First-principles data

HfO2 (Pca21), Y on Hf's site next to Y on Hf's site, in its lowest form at each charge / DFT (r2SCAN) (remark: not checked against measurements) / P_min (q = 0), lowest principal value of the elastic dipole tensor Pij (P > 0 for expansion): 18.7 eV / intermediate eigenvalue of the elastic dipole tensor in charge state 0 (positive for lattice expansion): 28.4 eV / largest eigenvalue of the defect force-dipole tensor at charge 0 (positive when the defect expands the lattice): 31.3 eV
4H-silicon carbide, F interstitial neighboring a Si-on-C antisite defect, most stable geometry for each charge state / hybrid DFT (HSE06) (remark: not checked against measurements) / algebraically smallest eigenvalue of Pij, the elastic dipole tensor, in the +3 charge state with EF at the valence-band edge (positive if the crystal expands): -1.0 eV / intermediate principal double-force moment of the defect (elastic dipole, positive = expansive), charge +3, Fermi level at the top of the valence band: 34.6 eV / elastic dipole tensor, max. principal value (q = +3, EF at VBM, > 0 for expansion): 41.6 eV